We ran r2SCAN on Sr4Ru2O9 (P321) and found that its formation energy is -2.32 eV/atom.
When Al7Te10 (R32) (no spin) is calculated with r²SCAN+rVV10, the formation energy is -0.52 eV/atom.
We ran r2SCAN on the SnMgKRbS$_4$(100) surface (I222) and found that its surface energy is 0.26 J/m2.
When ordered Zr$_{0.25}$Ti$_{0.75}$Si (Pmmn) is calculated with r2SCAN, the volume is 15.5 Å³/atom.
When the TaAlCaO$_5$(110) surface (P2$_1$/c) (against: SiC) is calculated with HSE06, as a correction to r²SCAN (remark: about 0.8 eV more on a face of like energy), the ionisation energy by HSE06 is 7.73 eV and the electron affinity by HSE06 is 2.15 eV.
We ran r2SCAN on AlBe$_2$LiTe$_4$ (Pc) and found that its formation energy is -0.63 eV/atom.
We ran r2SCAN on AcB$_3$O$_6$ (C2/c) and found that its density is 5.28 g/cm³, its energy above competing phases is 12 meV/atom and its cohesive energy is 6.90 eV/atom.
We ran r²SCAN+rVV10 on the neutral point defect Vac$_{\mathrm{Te}}$ in Ba$_8$Si$_2$Te$_7$ (P2/c) (at the Te-rich extreme) and found that its formation energy is 4.29 eV.
When PbFCl-type SmOCl is calculated with r2SCAN (remark: 4f moments left out), the net magnetic moment is 0.00 μB/atom.
When Y2CuScO6 (P-1) is calculated with HSE06, the calculated band gap is 2.20 eV.
When BaSc2RuGe (P4/nmm) is calculated with r2SCAN, the shear modulus is 32 GPa and the Young's modulus is 81 GPa.
When Sn$_2$Cu$_2$Ir$_3$Zr$_3$Sc$_2$Sb$_3$ (R3m) is calculated with r²SCANh, the formation energy is -0.96 eV/atom.
When SnNi$_3$Ge (R$\bar{3}$m) is calculated with r2SCAN, the bulk modulus is 139 GPa.
We ran r2SCAN on the WTaC$_2$(10$\bar{1}$1) surface (P6$_3$/mmc) and found that its surface energy is 2.87 J/m2.
When Ga$_4$HgAs$_4$Se (R3m) is calculated with r²SCAN+rVV10, the density is 6.05 g/cm³, the energy above competing phases is 17 meV/atom and the cohesive energy is 3.18 eV/atom.
When Sr$_6$MgHfB$_6$O$_{18}$ (R$\bar{3}$) is calculated with HSE06, the calculated least direct gap is 6.84 eV, the density is 4.61 g/cm³ and the energy above competing phases is -3 meV/atom.